Computed values

Formula  Symmetry  Case  Theory  Remark  Result  expt.
IrCo9  P-6m2  Ni-on-Co substitution (Ni_Co) (site 4 of 5), 11.1% Ni-doped  BEEF-vdW  -  electronic density of states near the Fermi level (within about 0.4 eV) 1.028 states/eV per atom; spin polarization near the Fermi level -47.04 %; cell spin magnetic moment 13.94 μB; largest on-site spin moment 1.675 μB  -
D019 WIr3  P63/mmc  Ta substituting for W, 16.7% Ta  DFT (PBEsol)  -  electronic density of states near the Fermi level (within about 0.4 eV) 0.517 states/eV per atom  -
rock-salt CrN  Fm-3m  Hf-on-Cr substitution (Hf_Cr), 25% Hf-doped  DFT-LDA  not the ground state  electronic density of states near the Fermi level (within about 0.4 eV) 0.768 states/eV per atom; spin polarization near the Fermi level 52.71 %; cell spin magnetic moment 7.446 μB; largest on-site spin moment 2.195 μB  -
NpAl3  Pm-3m  -  HSE06 hybrid DFT  not the ground state  electronic density of states near the Fermi level (within about 0.4 eV) 0.691 states/eV per atom; spin polarization near the Fermi level 46.39 %; largest on-site spin moment 3.179 μB  ordered moment = 1.2 μB (AuCu3 type, for Np, neutron diffraction or Mössbauer)
Mo2Ru3Si3Ge2  P2/m  -  r2SCAN+SOC  -  electronic density of states near the Fermi level (within about 0.4 eV) 0.592 states/eV per atom  -
Cu3Si  Pmmn  neutral Cu vacancy (V_Cu) (site 2 of 2), 32-site supercell  DFT (PBEsol)  -  electronic density of states near the Fermi level (within about 0.4 eV) 0.279 states/eV per atom  -
Si5C3  P3m1  neutral antisite Si on the C sublattice (Si_C) (site 2 of 3), 32-site supercell  DFT (PBEsol)  -  electronic density of states near the Fermi level (within about 0.4 eV) 0.142 states/eV per atom  -
Sc3Si2  P4/mbm  neutral Sc vacancy (V_Sc) (4-fold site), 30-site supercell  r2SCAN meta-GGA  -  electronic density of states near the Fermi level (within about 0.4 eV) 0.799 states/eV per atom  -
TiNbWAl5  P4/mmm  Ta-on-W substitution (Ta_W), 1 of 4 replaced  HISS  -  electronic density of states near the Fermi level (within about 0.4 eV) 0.305 states/eV per atom  -
Ti5CN4  I4/mmm  neutral C vacancy (V_C), 50-site supercell  HSE06 hybrid DFT  -  electronic density of states near the Fermi level (within about 0.4 eV) 0.318 states/eV per atom  -
Ti4GeC2P  P-6m2  neutral antisite P on the Ge sublattice (P_Ge), 32-site supercell  HSE06 hybrid DFT  -  electronic density of states near the Fermi level (within about 0.4 eV) 0.328 states/eV per atom  -
Zr2RhPt3Si4  P-4m2  neutral Rh vacancy (V_Rh), 40-site supercell  HSE06 hybrid DFT  -  electronic density of states near the Fermi level (within about 0.4 eV) 0.218 states/eV per atom  -